Si on Hf's site next to Ti on Hf's site in HfSiO4 (I41/amd) (charge 0, atom: Ti with 8 O at 1.86 to 2.69 Å, part of the defect) was studied in r²SCAN ΔSCF (remark: such values missed their lab check, which had only other elements), where its core-level Ti 2p binding-energy shift (relative to Ti on Hf's site at charge 0) equals -0.24 eV, its initial-state part of the Ti 2p shift (relative to Ti on Hf's site at charge 0) equals -0.38 eV and its final-state (screening) part of the Ti 2p shift (relative to Ti on Hf's site at charge 0) equals 0.14 eV.